We ran r²SCAN+rVV10 on tetragonal SrZn2Sb2 (105) [I4/mmm, No. 139] and found that its work function φ is 3.46 eV.

When orthorhombic ThCu5Sn (201) [Pnma, No. 62] is calculated with r²SCAN+rVV10, the work function φ is 4.26 eV.